Calculated properties

Within rev-vdW-DF2, the reaction Al(dmap)I* → AlI* + dmap* on Al-terminated NiAl(100) (dmap: 1-dimethylamino-2-propoxide) (remark: this method missed its lab check; the barrier may be far too high, as the path may not begin at the reactant's lowest pose; DFT didn't follow the whole path) is found to have an activation barrier from the adsorbed reactant of 0.72 eV.
Within LDA on r2SCAN+rVV10 geometries, a slab model of the antipolar orthorhombic Pbca Hf₀.₅Zr₀.₅O₂ (211) surface (free-standing, 5 cation layers) (indexed on a 10.0 × 5.2 × 5.1 Å cell, Hf and Zr in alternate planes, with 3 HF taken up on each face per 90 Å² cell) (remark: not checked against measurements; sensitive to the arrangement of H) is found to have a magnitude of the difference between its faces' vacuum levels of 0.66 eV.